Computed values

compound & case & theory & remark & size of its energy difference between the two domains [eV] \\
\hline
Al_Hf at the 180° domain wall on (010) in polar orthorhombic HfO$_{2}$ (space group Pca2_1) & with the tetragonal pattern kept and the polar layers in register, at -2% biaxial strain across the polar axis, charge -1, defect at (0, 0, 0) of the non-polar parent's cell, one defect per 52 Å² of wall & r2SCAN on r2SCAN+rVV10 geometries & not checked against measurements; uncorrected for its images' field, which can attract the wall & 0.000 \\
Si_Hf at the 180° domain wall on (010) in polar orthorhombic Hf$_{0.5}$Zr$_{0.5}$O$_{2}$ (space group Pca2_1) & with the tetragonal pattern kept and the polar layers in register, cations ordered in planes that alternate along c, at -1% biaxial strain across the polar axis, charge 0, defect at (0, 0, 0) of the non-polar parent's cell, one defect per 53 Å² of wall & HSE06 on r2SCAN+rVV10 geometries & not checked against measurements & 0.000 \\